{"compound": "monoclinic GaAl₃PSb₂As", "space_group": "Pm, #6", "method": "PBEsol+D3", "remark": "doubtful: it includes the strain energy of another functional's geometry", "formation energy referenced to the Pm phases of GaAl₃PAs₃ and GaAl₃PSb₃ [meV per atom]": 2.354}